amorphous InGaZnO₄ quenched at 3 K/ps, O atom (bonded to 1 In, 1 Ga and 2 Zn at 1.96 to 2.21 Å), quenched structure 7, no defects / LAK on r2SCAN geometries (remark: such values missed their lab check; a learned potential made the glass) / ¹⁷O C_Q -2.20 MHz